DFT results

With r²SCAN, we obtain for Ag$_{2}$Zn$_{2}$In$_{2}$TeSe$_{5}$ in P1 a formation energy from the elements of -0.58 eV per atom.
Calculations on ZrTiPbN2 in Cmcm with PBEsol yield a formation energy from the elements of -1.02 eV per atom.